First-principles data

Task: estimate the r²SCAN result for BiMg8(110) (No. 139) (13.7 Å thick film).
Answer: work function 3.79 eV

Task: estimate the HSE06 result for Pt3V2(110) (No. 139) (5.7 Å thick film).
Answer: work function 4.94 eV